N in place of one Ta atom 0.9 Å below the N-terminated ε-TaN(10-11) surface, optimized geometry has N off its nominal site by rev-vdW-DF2 (remark: this method missed its lab check on pure metals; metastable, as a structure with a displaced host atom lies over 1 eV lower) -> substitution energy (N taken from gaseous NH3 minus 3/2 H2, Ta returned to solid Ta) 4.11 eV, segregation energy (from the like site 3.3 Å deep, negative if this site is favored) -1.81 eV
Ge substituting for one Al atom in the first atomic layer of Al-terminated γ-TiAl(110), Miller indices refer to the four-atom cell by rev-vdW-DF2 (remark: this method missed its lab check on pure metals) -> substitution energy (Ge taken from solid Ge, Al returned to solid Al) -0.59 eV, segregation energy (from the like site 5.5 Å deep, negative if this site is favored) -0.31 eV
N in place of one Ti atom 2.2 Å below the TiN(100) surface, optimized geometry has N off its nominal site by rev-vdW-DF2 (remark: this method missed its lab check on pure metals) -> substitution energy (N taken from gaseous NH3 minus 3/2 H2, Ti returned to solid Ti) 5.22 eV
substitutional W atom in the top layer of Cu(111) by RPBE on rescaled rev-vdW-DF2 geometries (remark: the same calculation in rev-vdW-DF2 missed its lab check on pure metals) -> substitution energy (W taken from solid W, Cu returned to solid Cu) 2.77 eV, segregation energy (from the like site 4.1 Å deep, negative if this site is favored) 0.63 eV
As in place of one Ru atom 3.9 Å below the stepped Ru(10-15) surface by rev-vdW-DF2 (remark: this method missed its lab check on pure metals) -> substitution energy (As taken from gaseous AsH3 minus 3/2 H2, Ru returned to solid Ru) 0.00 eV
substitutional Ga atom in the top layer of Mo(110) by r2SCAN+rVV10 on rescaled rev-vdW-DF2 geometries (remark: the same calculation in rev-vdW-DF2 missed its lab check on pure metals) -> substitution energy (Ga taken from gaseous GaH3 minus 3/2 H2, Mo returned to solid Mo) -2.95 eV, segregation energy (from the like site 4.4 Å deep, negative if this site is favored) -1.23 eV
one Cu-for-Si substitution 5.1 Å deep in PtSi(011) with Si termination, b < a < c setting by BEEF-vdW on rescaled rev-vdW-DF2 geometries (remark: the same calculation in rev-vdW-DF2 missed its lab check on pure metals) -> substitution energy (Cu taken from solid Cu, Si returned to solid Si) 0.44 eV
substitutional Zn atom in the top layer of W(100) by BEEF-vdW on rescaled rev-vdW-DF2 geometries (remark: the same calculation in rev-vdW-DF2 missed its lab check on pure metals; a whole plane shifted sideways, so it may depend on the slab's size) -> substitution energy (Zn taken from solid Zn, W returned to solid W) -0.96 eV, segregation energy (from the like site 4.6 Å deep, negative if this site is favored) -2.44 eV
Si/Ti-terminated TiSi(210) with one Si atom 3.4 Å below the surface replaced by Al, axes b < c < a by BEEF-vdW on rescaled rev-vdW-DF2 geometries (remark: the same calculation in rev-vdW-DF2 missed its lab check on pure metals) -> substitution energy (Al taken from solid Al, Si returned to solid Si) 1.01 eV, segregation energy (from the like site 5.0 Å deep, negative if this site is favored) 0.09 eV
Mo_Ta in a-Ir45Ta55, site-averaged by PBEsol on r2SCAN geometries (remark: not checked against measurements; a learned potential made the glass; only 2 sites gave a value) -> substitution energy (against bulk Mo and bulk Ta) 0.16 eV
one Cu-for-Si substitution 4.6 Å deep in NiSi2(111) with Si termination by r2SCAN+rVV10 on rescaled rev-vdW-DF2 geometries (remark: the same calculation in rev-vdW-DF2 missed its lab check on pure metals) -> substitution energy (Cu taken from solid Cu, Si returned to solid Si) -0.27 eV
Zn_Si defect 0.3 Å beneath the Ni/Si-terminated (111) surface of NiSi, b < a < c setting by r2SCAN+rVV10 on rescaled rev-vdW-DF2 geometries (remark: the same calculation in rev-vdW-DF2 missed its lab check on pure metals) -> substitution energy (Zn taken from solid Zn, Si returned to solid Si) 0.37 eV, segregation energy (from the like site 4.9 Å deep, negative if this site is favored) -0.28 eV
Ru substituting for one Si atom at a depth of 2.5 Å in Si-terminated tetragonal MoSi2(112) by RPBE on rescaled rev-vdW-DF2 geometries (remark: the same calculation in rev-vdW-DF2 missed its lab check on pure metals) -> substitution energy (Ru taken from solid Ru, Si returned to solid Si) 1.97 eV, segregation energy (from the like site 4.4 Å deep, negative if this site is favored) -0.45 eV
one substitutional fluorine atom on the titanium sublattice 4.6 Å beneath the Si/Ti-terminated (131) facet of TiSi2 in the C54 structure, c > b > a cell setting, F does not stay on the site when relaxed by r2SCAN+rVV10 on rescaled rev-vdW-DF2 geometries (remark: the same calculation in rev-vdW-DF2 missed its lab check on pure metals; a host atom moved far off its site) -> substitution energy (F taken from gaseous HF minus ½ H2, Ti returned to solid Ti) 4.30 eV
one W-for-Si substitution 4.5 Å deep in CoSi2(111) with Si termination by rev-vdW-DF2 (remark: this method missed its lab check on pure metals; the thin clean slab is slightly more stable with its upper planes slid) -> substitution energy (W taken from solid W, Si returned to solid Si) 0.85 eV, segregation energy (from the like site 6.1 Å deep, negative if this site is favored) 0.02 eV
Ru/Si-terminated CsCl-type RuSi(110) with one Ru atom replaced by Cu at a depth of 2.2 Å by BEEF-vdW on rescaled rev-vdW-DF2 geometries (remark: the same calculation in rev-vdW-DF2 missed its lab check on pure metals) -> substitution energy (Cu taken from solid Cu, Ru returned to solid Ru) 1.74 eV, segregation energy (from the like site 4.2 Å deep, negative if this site is favored) -0.54 eV
Au_Pd in a-Pd78Cu6Si16, site-averaged by RPBE on r2SCAN geometries (remark: not checked against measurements; a learned potential made the glass) -> substitution energy (against bulk Au and bulk Pd) 0.31 eV
O in place of one Nb atom 3.3 Å below the Si-terminated NbSi2(10-12) surface, O relaxes off the site by r2SCAN+rVV10 on rescaled rev-vdW-DF2 geometries (remark: the same calculation in rev-vdW-DF2 missed its lab check on pure metals) -> substitution energy (O taken from gaseous H2O minus H2, Nb returned to solid Nb) 3.92 eV, segregation energy (from the like site 4.1 Å deep, negative if this site is favored) -0.44 eV
substitutional F at a site 1.9 Å below the Pd(100) surface by r2SCAN+rVV10 on rescaled rev-vdW-DF2 geometries (remark: the same calculation in rev-vdW-DF2 missed its lab check on pure metals; metastable, as the impurity lies over 1 eV lower away from the site) -> substitution energy (F taken from gaseous HF minus ½ H2, Pd returned to solid Pd) 2.58 eV, segregation energy (from the like site 3.9 Å deep, negative if this site is favored) 0.07 eV
In in place of one Rh atom 1.2 Å below the Rh(110) surface by BEEF-vdW on rescaled rev-vdW-DF2 geometries (remark: the same calculation in rev-vdW-DF2 missed its lab check on pure metals) -> substitution energy (In taken from gaseous InH3 minus 3/2 H2, Rh returned to solid Rh) -2.83 eV, segregation energy (from the like site 5.2 Å deep, negative if this site is favored) -0.51 eV
Al/Ru-terminated RuAl(110) with one Al atom 2.1 Å below the surface replaced by Ga by r2SCAN+rVV10 on rescaled rev-vdW-DF2 geometries (remark: the same calculation in rev-vdW-DF2 missed its lab check on pure metals; the slab may have a lower magnetic state) -> substitution energy (Ga taken from gaseous GaH3 minus 3/2 H2, Al returned to solid Al) -0.83 eV, segregation energy (from the like site 4.2 Å deep, negative if this site is favored) 0.03 eV
N substituting for one Si atom at a depth of 2.5 Å in Si-terminated tetragonal WSi2(112), optimized geometry has N off its nominal site by RPBE on rescaled rev-vdW-DF2 geometries (remark: the same calculation in rev-vdW-DF2 missed its lab check on pure metals; metastable, as a structure with a displaced host atom lies lower) -> substitution energy (N taken from gaseous NH3 minus 3/2 H2, Si returned to solid Si) 3.29 eV, segregation energy (from the like site 4.4 Å deep, negative if this site is favored) -1.11 eV
substitutional Co at a site 3.8 Å below the Ir(100) surface by r2SCAN+rVV10 on rescaled rev-vdW-DF2 geometries (remark: the same calculation in rev-vdW-DF2 missed its lab check on pure metals; the real surface reconstructs, unlike this one) -> substitution energy (Co taken from ferromagnetic solid Co, Ir returned to solid Ir) 0.17 eV
As in place of one Al atom 4.2 Å below the Al/Ni-terminated NiAl(110) surface by BEEF-vdW on rescaled rev-vdW-DF2 geometries (remark: the same calculation in rev-vdW-DF2 missed its lab check on pure metals) -> substitution energy (As taken from gaseous AsH3 minus 3/2 H2, Al returned to solid Al) 1.04 eV
Co/Si-terminated CoSi(100) with one Co atom 0.1 Å below the surface replaced by S, optimized geometry has S off its nominal site by r2SCAN+rVV10 on rescaled rev-vdW-DF2 geometries (remark: the same calculation in rev-vdW-DF2 missed its lab check on pure metals; the slab may have a lower magnetic state; the clean slab may be magnetic; metastable, as the impurity lies lower away from the site) -> substitution energy (S taken from gaseous H2S minus H2, Co returned to ferromagnetic solid Co) -0.39 eV
F_Ti defect 3.8 Å beneath the Si/Ti-terminated (0001) surface of Ti5Si3, optimized geometry has F off its nominal site by BEEF-vdW on rescaled rev-vdW-DF2 geometries (remark: the same calculation in rev-vdW-DF2 missed its lab check on pure metals) -> substitution energy (F taken from gaseous HF minus ½ H2, Ti returned to solid Ti) 3.64 eV
I_Si in ScSi(010) (Sc-terminated, site depth 0.4 Å), axes c < a < b, I relaxes off the site by RPBE on rescaled rev-vdW-DF2 geometries (remark: the same calculation in rev-vdW-DF2 missed its lab check on pure metals; run without spin, though it may be magnetic) -> substitution energy (I taken from gaseous HI minus ½ H2, Si returned to solid Si) -1.13 eV, segregation energy (from the like site 5.4 Å deep, negative if this site is favored) -3.84 eV
In in place of one Ni atom in the top plane of the ferromagnetic Ni(111) surface by rev-vdW-DF2 (remark: this method missed its lab check on pure metals) -> substitution energy (In taken from gaseous InH3 minus 3/2 H2, Ni returned to ferromagnetic solid Ni) -3.35 eV, segregation energy (from the like site 4.0 Å deep, negative if this site is favored) -1.63 eV
one Pt-for-Si substitution 4.2 Å deep in TaSi2(10-12) with Si termination by BEEF-vdW on rescaled rev-vdW-DF2 geometries (remark: the same calculation in rev-vdW-DF2 missed its lab check on pure metals) -> substitution energy (Pt taken from solid Pt, Si returned to solid Si) 1.03 eV
Al/Rh-terminated RhAl(110) with one Al atom 4.3 Å below the surface replaced by Ti by rev-vdW-DF2 (remark: this method missed its lab check on pure metals) -> substitution energy (Ti taken from solid Ti, Al returned to solid Al) 0.33 eV
Ga in place of one Al atom 2.3 Å below the Al-terminated θ-CuAl2(001) surface by rev-vdW-DF2 (remark: this method missed its lab check on pure metals) -> substitution energy (Ga taken from gaseous GaH3 minus 3/2 H2, Al returned to solid Al) -1.31 eV, segregation energy (from the like site 4.7 Å deep, negative if this site is favored) -0.01 eV
Mo_Sc defect 0.2 Å beneath the Al/Sc-terminated (111) surface of Al3Sc by r2SCAN+rVV10 on rescaled rev-vdW-DF2 geometries (remark: the same calculation in rev-vdW-DF2 missed its lab check on pure metals) -> substitution energy (Mo taken from solid Mo, Sc returned to solid Sc) 0.63 eV, segregation energy (from the like site 4.9 Å deep, negative if this site is favored) -0.81 eV